DFT results

crystal & case & theory & remark & nuclear quadrupole coupling constant C_Q of ¹⁷O [MHz] & electric-field-gradient (EFG) asymmetry η \\
\hline
melt-quenched amorphous InGaZnO$_4$ (quench rate 3 K/ps) & O atom (bonded to 1 In and 3 Ga at 1.85 to 2.49 Å), defect-free, melt-quenched sample 4 & r2SCAN meta-GGA & such values missed their lab check; a learned potential made the glass & 3.56 & 0.05 \\